Computed values

compound  symmetry  system  theory  remark  near-Fermi-level density of states (DOS, window half-width ≈ 0.4 eV) [states/eV per atom]
NbSn2S4Se2  P3m1  S_Se^{0} (next to 3 Nb), cell size N_atoms = 36  optB88-vdW  -  0.263
ZrCl3  P63/mcm  +1.6% biaxial strain in the (0001) plane  optB88-vdW  doubtful: the k-points may have missed a band edge, or a crossing of bands  0.494
TiNbAlC  P-6m2  N substituting for C, 12.5% N  rev-vdW-DF2  -  0.361
HfZr3CN3  Amm2  V_C^{0}, cell size N_atoms = 32  GGA-PBE  -  0.297
SrGa2  P6/mmm  -  SCAN  -  0.416
CaF2-type PtAl2  -  Sn_Al, sublattice concentration 1/16  r²SCAN  -  0.367
γ-TiAl  -  W_Ti, sublattice concentration 1/16  GGA-PBEsol  -  0.832
Hf3CN2  P2/m  -  rSCAN  -  0.244
ordered Ge1.5Si1.5C  Pmm2  B_Ge (site 5 of 6), B doping level: 8.33%  GFN1-xTB (tight binding)  -  0.132
Al2NP  R-3m  V_N^{0}, cell size N_atoms = 28  GGA-PBEsol  -  0.321
Ti5CN4  C2/m  -  DFT-LDA  -  0.369
NbWSe4  P-6m2  Ta substituting for Nb, 1 in 4  GFN1-xTB (tight binding)  -  0.508